Simulation summary

formula  space group  system  theory  result
dititanium nitride  P-3m1, No. 164  O_N defect, substituted fraction x = 1/9  DFT (LDA)  electronic DOS in a window of about ±0.4 eV centered on the Fermi energy 0.806 states/eV per atom
Sr2ZnGa4Al3  P-4m2, No. 115  -  HSE12s  electronic DOS in a window of about ±0.4 eV centered on the Fermi energy 0.207 states/eV per atom
TaCr2  Fd-3m, No. 227  Cd_Ta defect, substituted fraction x = 1/8  DFT (LDA)  electronic DOS in a window of about ±0.4 eV centered on the Fermi energy 0.873 states/eV per atom
anti-CdI2-type Ti2O  P-3m1  S substituting for O, 1 in 9  GFN1-xTB (tight binding)  electronic DOS in a window of about ±0.4 eV centered on the Fermi energy 2.863 states/eV per atom
MnWO4  P-1  neutral W vacancy, 36-atom cell  DFT-PBEsol  electronic DOS in a window of about ±0.4 eV centered on the Fermi energy 0.199 states/eV per atom; spin polarization around the Fermi energy 36.59 %; net spin magnetisation per cell 1.998 Bohr magnetons; largest local magnetic moment (spin contribution) 4.101 Bohr magnetons
Ba2MgCu3As4  P-4m2  neutral As-on-Cu antisite (4-fold site), 30-atom cell  DFT-HSE06  electronic DOS in a window of about ±0.4 eV centered on the Fermi energy 0.183 states/eV per atom
Ti3VO8  Immm  -  DFT-HSE06  electronic DOS in a window of about ±0.4 eV centered on the Fermi energy 0.000 states/eV per atom; largest local magnetic moment (spin contribution) 0.848 Bohr magnetons
CuGa5  I4/mcm  -  DFT-PBEsol  electronic DOS in a window of about ±0.4 eV centered on the Fermi energy 0.322 states/eV per atom